Simulation summary

monoclinic (P21/c) Hf0.5Zr0.5O2 with Ti on 3.12% of the cation sites, stress-free, one quasi-random Zr16Hf15TiO64 cell
functional: r2SCAN+rVV10
remark: not checked against measurements
average high-frequency dielectric constant ε∞: 4.80

monoclinic As2Se3 in P21/c, Si on As's site, on the 4e site with 3 Se neighbours at a mean 2.42 Å
functional: r2SCAN+rVV10
Si–Se nearest-neighbour bond length for charge +1: 2.26 angstrom
distance of the Si atom from the lattice site, charge +1: 0.55 angstrom
Si–Se nearest-neighbour bond length for charge 0: 2.31 angstrom
distance of the Si atom from the lattice site, charge 0: 0.32 angstrom